DFT results

1. CuAlP2S6 in R3, #146: r2SCAN+rVV10 bulk modulus B0 37 GPa
2. BaMgCoN2 in C2/m: r²SCAN bulk modulus B0 63 GPa